Computed values

tetragonal Ga6 Sn1 (space group P4/nbm), (101) facet, 11.8 Å film / PET-MAD-S 1.6 (machine-learned potential) / surface energy: 0.44 J/m2
monoclinic ordered Cs0.5Rb1.5CdSn (space group Pm) / DFT-HSE06 / computed widest gap near the Fermi level: 0.614 eV / computed gap between filled and empty levels: 0.614 eV
orthorhombic K1 Na1 Pd1 S2 (space group Cmc2_1) / DFT-HSE06 / computed band gap: 2.25 eV
monoclinic Al1 N6 Sc2 Y3 (space group C2/m), (010) facet, 14.7 Å film / HISS / computed band gap: 1.81 eV
LaRuIn (space group P-62m), (10-10) surface, 19.3 Å film / DFT-HSE06 / density of states within about 0.2 eV of the Fermi level: 0.477 states/eV per atom
tetragonal Au4 Pd3 Y1 (space group I4/mmm) / DFT-PBEsol / density of states within about 0.2 eV of the Fermi level: 0.539 states/eV per atom / shear modulus (Hill average): 33.99 GPa / Young's modulus (Hill average): 95.13 GPa / elastic constant C11: 184.9 GPa / elastic constant C12: 128.1 GPa / elastic constant C13: 151.2 GPa
orthorhombic Pd5 V1 (space group Cmmm), (010) facet, 5.7 Å film / r²SCAN+rVV10 / density of states within about 0.2 eV of the Fermi level: 0.954 states/eV per atom / spin polarisation near the Fermi level: 29.94 % / largest spin moment on one atom: 1.538 μB
Y3NbRu4 (space group P4/mmm), (110) surface, 6.9 Å film / DFT-HSE06 / density of states within about 0.2 eV of the Fermi level: 0.684 states/eV per atom
tetragonal C3 Hf1 Ta1 V1 (space group I4mm) / SevenNet-l3i5 (machine-learned potential) / elastic constant C44: 124.6 GPa / Poisson's ratio (Hill average): 0.256 / longitudinal speed of sound in a polycrystal: 6.796 km/s / transverse speed of sound in a polycrystal: 3.893 km/s / elastic Debye temperature: 577.5 K
triclinic ordered Ga0.5Al0.5As (space group P1), neutral interstitial Kr, 24-atom cell, from the pure elements / DFT-PBEsol / formation energy: 5.05 eV
rhombohedral Cr1 N2 W1 (space group R3m), (11-20) facet, 8.5 Å film / r²SCAN+rVV10 (remark: not the ground state) / work function: 4.67 eV
trigonal Al2 As1 B2 P3 (space group P3m1), (11-20) facet, 3.5 Å film / PBEsol+D3 / ionization potential: 5.25 eV
tetragonal Mo2 Ni1 (space group I4/mcm), (101) facet, 3.7 Å film / DFT-PBEsol / surface energy: 2.91 J/m2
cubic ordered Zr0.5Ti0.5Fe2Zn20 (space group F-43m) / DFT-r2SCAN / volume: 13.9 Å³/atom
tetragonal Ba4 Bi1 O1 P1 (space group I4mm), (100) facet, 12.8 Å film / DFT-HSE06 / work function: 2.56 eV
tetragonal ordered Zr2Ge0.5Si0.5 (space group P4/mcc) / DFT-r2SCAN / lattice constant a: 6.654 Å / lattice constant c: 5.345 Å / density: 6.535 g/cm³ / mean distance to the nearest neighbour: 2.775 Å / shortest distance between two atoms: 2.672 Å